Calculated properties

We ran r²SCAN on GdCuIn in P-62m and found that its B0 is 80 GPa.
When ReK3Cl2F6 in C2/m, No. 12 is calculated with HSE06, the calculated energy band gap is 2.0 eV.
When Ca2Cu3O4Br2 in I4/mmm is calculated with r²SCAN+U, the occupation n_3d per Cu atom is 9.2, the barycentre of the filled part of the Cu 3d band referenced to the valence band edge Ev is -3.95 eV, the occupation n_2p per O atom is 5.3, the barycentre of the filled part of the O 2p band referenced to the valence band edge Ev is -3.26 eV, the occupation n_4p per Br atom is 5.7 and the barycentre of the filled part of the Br 4p band referenced to the valence band edge Ev is -2.71 eV.
We ran r²SCAN on Ga3Pd4NiSr2 in P-4m2, No. 115 and found that its closest Pd–Ga contact distance is 2.53 Å, its closest Ni–Pd contact distance is 2.55 Å and its closest Sr–Pd contact distance is 3.24 Å.